1. HfTiN2 (space group P63/mmc), (11-20) surface, 4.6 Å film: r2SCAN surface energy 2.76 J/m²
2. YGa3Al2 (space group P-3m1), (10-10)-oriented surface, t_film = 15.7 Å: PBEsol surface energy 1.15 J/m²
3. K5H3F2 (space group C2/m), (010)-oriented surface, t_film = 5.8 Å: PBEsol surface energy 0.37 J/m²
4. Rb2Na3Br5 (space group C2/m), (010)-oriented surface, t_film = 4.5 Å: LDA (remark: doubtful: it includes the strain energy of another functional's geometry) surface energy 0.26 J/m²
5. ScGeTe (space group P4/nmm), (100)-oriented surface, t_film = 5.7 Å: PBEsol surface energy 1.17 J/m²
6. Zr2TiN (space group Immm), (010)-oriented surface, t_film = 8.1 Å: vdW-DF-C09 (remark: doubtful: it includes the strain energy of another functional's geometry) surface energy 2.28 J/m²
7. Sc3SnO (space group P4/mbm), (100)-oriented surface, t_film = 6.2 Å: HSE06 (remark: doubtful: it includes the strain energy of another functional's geometry) surface energy 1.26 J/m²
8. Y5CuGa4 (space group P4/mmm), (101)-oriented surface, t_film = 10.2 Å: HISS (remark: doubtful: it includes the strain energy of another functional's geometry) surface energy 1.43 J/m²
9. ScIn3GaN5 (space group R3m), (11-20)-oriented surface, t_film = 3.4 Å: r2SCAN surface energy 1.28 J/m²
10. CoGa2 (space group Fddd), (010)-oriented surface, t_film = 8.7 Å: HSE06 (remark: doubtful: it includes the strain energy of another functional's geometry) surface energy 1.45 J/m²
11. CsLaSTe (space group R3m), (11-20) surface, 4.5 Å film: PET-MAD-S 1.6 (machine-learned potential) surface energy 0.39 J/m²
12. Sc3Ru2Ir (space group P4/mmm), (110) surface, 4.5 Å film: PBEsol surface energy 1.97 J/m²